{"compound": "tungsten thermal ALD on W(110), precursor WOF4, second reactant NH3, third reactant H2", "system": "doses: 10 Pa for 2 s then 100 Pa for 10 s then 100 Pa for 10 s, with 5 s purges", "method": "a mean-field microkinetic model on optB88-vdW//rev-vdW-DF2 (worse than guessing on published processes)", "remark": "this model missed its lab check; saturation is unsure, as dense layers rebuild the surface; no growth of W; that may be false, as this functional puts deposition too far uphill; the outcome rests on a by-product's vapour pressure, which is very unsure", "net areal density of W atoms added per cycle at 200 °C [atoms/nm²]": 0.00}